TiGeTe (Immm) by r2SCAN+rVV10 -> magnetization M 0.0 μB per atom
Ca4AsCl5(010) slab (Cmmm) by DFT-r2SCAN -> valence band maximum below the vacuum level 4.1 eV
LuBiB2O6 (R-3) by DFT-r2SCAN -> calculated energy gap 4.4 eV
RuCoSrO5(100) slab (C2/c) by DFT-r2SCAN -> valence band maximum below the vacuum level 5.2 eV
V25O32 (C2) by DFT-r2SCAN -> volumetric mass density 5.08 g/cm³, E_hull (compound itself excluded from the hull) 10 meV atom⁻¹, E_coh per atom 6.15 eV/atom
B2 TiOs (Pm-3m), (221) surface by DFT-r2SCAN -> work function 4.1 eV
Al2Se3 (Cc) by DFT-r2SCAN -> compression modulus 33 GPa
Mg4BaSi3 (P4/mmm) by DFT-r2SCAN -> ΔEf -0.3 eV/atom
Ba4MgSi2N6 (Fddd) by diffusion Monte Carlo on cohesion (with LDA's fixed nodes) -> DMC atomization energy per atom 4.75 eV/atom
SrMg2Sb2 (P-3m1) by DFT-HSE06 -> calculated Eg (direct) 2.21 eV
Sc2CaO4 (Pnma) by DFT-r2SCAN -> shear elastic modulus 92 GPa, Young's modulus 231 GPa
VSnO4 (Cmmm) by DFT-r2SCAN (remark: the magnetic order is undecided) -> magnetization M 0.2 μB per atom
CdCu4Pd15 (P4/mmm) by r2SCANh -> maximum local moment m_max 0.37 μ_B, saturation magnetic polarisation Js 0.18 T
PdDySb (P6_3mc) by DFT-r2SCAN -> volumetric mass density 9.65 g/cm³, E_hull (compound itself excluded from the hull) 63 meV atom⁻¹, Fermi-level density of states 0.07 per eV per atom
Co3LaSiB (P6/mmm) by DFT-r2SCAN -> shear elastic modulus 68.8 GPa, Young's modulus 182 GPa
Mn6N (C2/m) by DFT-r2SCAN -> compression modulus 86 GPa
MgAlO5P (P2_1/c) by the RPA on the volume (on r2SCAN's orbitals) -> equilibrium volume V0 within the random phase approximation (RPA) 12.49 Å³/atom
delafossite ScAgO2 by r2SCAN+rVV10 -> shear elastic modulus 38 GPa, Young's modulus 106 GPa
Sn2InFe3 (P6/mmm) by r2SCAN+rVV10 -> volume per atom 18 Å³/atom
Ni3K2F8 (C2/m) by r2SCAN+U -> ΔEf -2.5 eV/atom
Au2Pt2Mg7 (Imm2) by DFT-r2SCAN (remark: the crystal is unstable) -> reaction energy for release of solid Mg 0.26 eV per Mg atom
Nb3Co4B7 (Cmcm) by DFT-r2SCAN (remark: the magnetic order is undecided) -> maximum local moment m_max 0.46 μ_B, saturation magnetic polarisation Js 0.12 T, magnitude of the spin polarization at the Fermi level 6 %, FM stabilisation energy against the most favourable competing order 0.0 meV per magnetic atom
Zn2MgTe3 (Cc) by the Wannier-Mott model (on r2SCAN's masses and permittivity) (remark: by the Wannier-Mott model) -> calculated electron–hole binding energy counted in the optical gap E_opt 0.03 eV
Pt8Zr (I4/mmm) by DFT-r2SCAN -> magnetization M 0.0 μB per atom